Calculated properties

We ran r2SCAN+rVV10 on the reaction O-AlMe(OiPr)* + N2O → O-Al(OMe)(OiPr)* + N2 (oxidant's insertion; following O-H* + AlMe2(OiPr) → O-AlMe(OiPr)* + CH4; the grafted Al is bonded to one O and one OH of the surface) on hydroxylated α-Al2O3(0001) (15.3 bridging OH nm⁻²) (slab area 1.37 nm² per cell) (remark: not checked against measurements) and found that its pre-reaction adsorption energy (negative = energetically favorable) is -0.39 eV, its energy of reaction ΔE_r (reactants and products both separated) is -3.24 eV, its reaction energy from isolated reactants to adsorbed products (before desorption) is -3.45 eV and its desorption energy of the gas-phase product is 0.21 eV.
We ran HSE on Na on Zr's site in ZrO2 [Pca21] (with the pure elements as reservoirs) (remark: a hybrid suits this metal reservoir poorly; not checked against measurements) and found that its E_f(q = +1, E_F = E_VBM) is 9.96 eV.